In the lab, ZnTiO3 (R-3) shows a formation enthalpy of -309.1 kcal/mol (298 K). When ilmenite-type zinc metatitanate is calculated with HSE, the formation energy is -2.53 eV/atom.